Simulation summary

| Formula | Space group | Case | Theory | Remark | Result |
|---|---|---|---|---|---|
| ScGaAl | - | (001) surface slab, about 8 Å thick (on the ordered crystal's own axes), with Cd for the outermost Ga | HSE06 hybrid DFT | - | calculated band gap 0.00 eV |
| Ni3AgAl4 | P4/mmm | neutral Al-on-Ag antisite, 32-atom cell, from the pure elements | DFT (PBEsol) | - | defect formation energy 0.61 eV |
| Y5PtZn4 | P4/mmm | (1 1 0) surface plane, 10.0 Å film | r2SCAN meta-GGA | - | calculated band gap 0.00 eV |
| Hf5Fe4Zn | P4/mmm | - | DFT (PBEsol) | - | elastic constant C44 65.77 GPa; Poisson's ratio (Hill average) 0.308; longitudinal speed of sound in a polycrystal 4.601 km/s; transverse speed of sound in a polycrystal 2.424 km/s; elastic Debye temperature 324.5 K |
| Mg6AuGa | I4/mmm | (1 0 0) surface plane, 12.3 Å film | r2SCAN meta-GGA | - | surface energy 0.67 J/m² |
| Sc4CS3 | Cmmm | - | HISS | - | calculated band gap 0.00 eV |
| NaAg2AlF6 | R-3 | Sr_Na defect, 1 in 4 | OFR2 | doubtful: it includes the strain energy of another functional's geometry | substitution energy -1.58 eV |
| MgPd3P | P21/m | (010) surface, 5.9 Å film | DFT (PBEsol) | - | surface energy 1.20 J/m² |
| Ni2SiO4 | Fd-3m | Cu substituting for Ni, 1 in 8 | DFT (PBEsol) | - | calculated gap between filled and empty levels 0.000 eV |
| BaAg2Al | - | (11-20) film, about 11 Å thick (on the ordered crystal's own axes), with Au for the outermost Ag | DFT (PBEsol) | - | density of states within about 0.2 eV of the Fermi level 0.738 states/eV per atom |
| Ta10Nb3 | P-1 | neutral V_Ta defect (next to 8 Ta), 26-atom cell, Ta-rich | r2SCAN meta-GGA | - | defect formation energy 3.07 eV |
| Ca4MgAg3 | P4/mmm | neutral Ca vacancy, 32-atom cell, from the pure elements | HSE06 hybrid DFT | doubtful: it includes the strain energy of another functional's geometry | defect formation energy 0.32 eV |